Calculated properties

Formula; Symmetry; System; Method; Remark; Result
MgHfO3 (magnesium hafnate); C2/m; on the lattice of MgTiO3; B3LYP; -; calculated smallest valence-to-conduction band gap at the same k-point 6.080 eV
1T-hafnium diselenide; P-3m1; +1.6% biaxial strain in the (0001) plane, other dimensions held; PET-OMAD-S+D3(BJ) (machine-learned potential); without LO-TO splitting; maximum zone-center phonon frequency (no LO-TO splitting) 217 1/cm
WC-type niobium mononitride; -; -; r2SCAN+SOC; -; D(E) averaged from about 0.2 eV below to about 0.2 eV above EF 0.082 states/eV per atom
Co2 O6 Te1; P42/mnm; -; PBE+U; -; highest spin moment of any atom 3.050 μ_B
C5 Nb2 Ta3; C2/m; +2.4% biaxial strain in the (001) plane, other dimensions held; DFT (PBE); -; "average nearest-neighbor distance ⟨dNN⟩ 2.243 Å; shortest C–neighbor distance in the first coordination shell 2.231 Å; longest C–neighbour distance in the first coordination sphere 2.317 Å"
t-barium tetrafluorostannate; -; -2.4% biaxial strain in the (001) plane; PBE+D3(BJ); -; volume 17.2 Å3/atom
Hf1 O4 Sn1; P21/c; +3% uniaxial strain along [001]; DFT (PBEsol); -; "strain energy per atom 5.763 meV/atom; longitudinal stress in uniaxial tension (+) or compression (−) 5.159 GPa"
N5 Sc3 Y2; C2/m; +3% biaxial strain in the (100) plane, other dimensions held; DFT (r2SCAN); -; "strain energy per atom 30.63 meV/atom; mean in-plane stress σ∥ (positive = tensile) 12.26 GPa"
Ag1 Li3; Fm-3m; -; MACE-MPA-0 (machine-learned potential); -; minimum optical phonon frequency ω_min at the Γ point (imaginary modes negative) 150.4 1/cm
RhCo; R-3m; +1.2% biaxial strain in the (11-20) plane; PW91; -; net magnetic moment μ 1.12 Bohr magnetons per atom
As2Se3 (arsenic selenide); C2/m; -1% uniaxial strain along [001]; PBE+D3(BJ); -; "longest As–neighbour distance in the first coordination sphere 2.769 Å; average lateral strain 0.245 %"
C1 Hf1 Si1 Sn1; P3m1; on the lattice of GeSiCSn; DFT (PBEsol); -; "average nearest-neighbor distance ⟨dNN⟩ 2.138 Å; average distance from the Hf site to its 4 nearest neighbors 2.302 Å"